Computed values

Q: What does rigid-ion Morse (force field) give for tetragonal strontium zirconium oxide?
A: The energy per atom referenced to the Pnma structure is 5.65 meV/atom.

Task: estimate the optB88-vdW result for hafnium monosilicide (No. 221) (remark: doubtful: it includes the strain energy of another functional's geometry).
Answer: energy per atom referenced to the Pnma structure 551.3 meV/atom